With DFT-PBEsol, we obtain for SrCdF4 [R-3m] a mean atomic volume of 14 Å³/atom.
With DFT-PBEsol, we obtain for the (111) surface of Al3Ag [Pm-3m] (4.7 Å film) a vacuum work function of 4.3 eV.
With DFT-PBE, we obtain for an atomically thin sheet of ScSbSe2Te (remark: doubtful) an E_vac − E_VBM of 4.6 eV.
With DFT (LDA), we obtain for a (0001)-oriented film of Ni (approx. thickness 10 Å, Cu instead of the outermost Ni) an average DOS within approximately ±0.2 eV of the Fermi level of 1.331 states/eV per atom, a spin polarization P close to the Fermi level of -67.76 % and a max. atomic spin moment m_s of 0.637 Bohr magnetons.
Calculations on Cs2MnF6 [Fm-3m] with DFT-PBEsol yield a ΔE_f of -2.7 eV per atom.
Calculations on a Mg3Zn2O5(010) slab [Immm] (d_slab = 8.6 Å) with DFT-HSE06 yield a theoretical direct band gap of 3.919 eV.
Calculations on Ni3AgAl6 [P-3m1] with DFT-PBE yield a mean atomic volume of 15 Å³/atom.
Calculations on a neutral indium self-interstitial in YInN2 [P4/mmm] (32-atom cell, chemical potentials of the pure elements) with PET-MAD-S 1.6 (machine-learned potential) yield a ΔE_f of 6.4 eV.
With DFT-r2SCAN, we obtain for the (100) surface of ScAu2 [I4/mmm] (3.5 Å film) (remark: doubtful: it includes the strain energy of another functional's geometry) a surface energy γ of 1.6 J/m².
Calculations on MnFeNi2 [P4/mmm] with DFT-PBE yield a max. atomic spin moment m_s of 2.761 Bohr magnetons.
With PET-OMAD-S+D3(BJ) (machine-learned potential), we obtain for antimony replacing tin (site 2 of 2) in SnO2 [Cmmm] (1-in-8 doping, with +1% equibiaxial strain parallel to (110)) a ΔE_sub of 1.6 eV.
Calculations on silver replacing cadmium in MgCdZn2O4 [Amm2] (25% Ag doping) with DFT-PBE yield a cell parameter a of 3.317 Å, a unit-cell edge length b of 7.988 Å, a lattice parameter c of 8.391 Å, a ⟨d⟩ from the doped site to its 4 NNs of 2.235 Å and a per-atom volume change ΔV/V_0 of -0.343 %.
With DFT-r2SCAN, we obtain for a Ti2HgSn(110) slab [Pmmm] (d_slab = 4.8 Å) a vacuum work function of 4.3 eV.
With DFT-PBEsol, we obtain for the neutral germanium vacancy (site 4 of 4) in Ge2SiN4 [Pm] (periodic cell with 28 atoms) (remark: doubtful) a total spin magnetic moment of the cell of 4 Bohr magnetons.
Calculations on antimony replacing magnesium in MgZnO2 [P-4m2] (1/8 substitution) with DFT (LDA) yield a ΔE_sub of 5.8 eV.
Calculations on an AgO4I(110) slab [I-42m] (d_slab = 7.4 Å) with DFT-PBEsol yield an E_vac − E_VBM of 6.7 eV.
Calculations on a (100)-oriented film of ZrTiSi2 (roughly 8 angstroms thick, using the ordered phase's crystallographic axes) with DFT-PBE yield a cell parameter a of 5.184 Å, a unit-cell edge length b of 6.772 Å, a mean nearest-neighbour (NN) spacing of 2.508 Å and a z_max − z_min of the atomic positions of 5.758 Å.
Calculations on tellurium replacing arsenic (site 2 of 7) in In6Ga2PAs7 [Pm] (1/14 substitution) with PET-OMat-S (machine-learned potential) yield a ΔE_sub of 0.0 eV.
Calculations on a CuCrSe2(11-20) slab [R3m] (d_slab = 5.5 Å) with DFT-PBE yield a vacuum work function of 4.8 eV.
With DFT (LDA), we obtain for GeSi3C3Sn [P3m1] an average DOS within approximately ±0.4 eV of the Fermi level of 0.130 states/eV per atom.
Calculations on an atomically thin sheet of BC31 with WC yield a vacuum work function of 5.2 eV.
Calculations on a (010)-oriented film of InPb (~10 Å slab cut parallel to {110} of the cubic parent structure, with Tl occupying the outermost In sites) with DFT (LDA) yield an average DOS within approximately ±0.2 eV of the Fermi level of 0.502 states/eV per atom.
Calculations on Al substituting for Sn in a sheet of SnSb2Te4 (under +1% of biaxial strain in its plane, 1 in 4) with PBE+D3(BJ) yield a vacuum work function of 4.5 eV.
With AM05, we obtain for the neutral carbon vacancy (next to 3 Si and 1 W) in WSiC2 [P63mc] (32-atom cell, chemical potentials of the pure elements) (remark: doubtful: it includes the strain energy of another functional's geometry) a ΔE_f of 1.4 eV.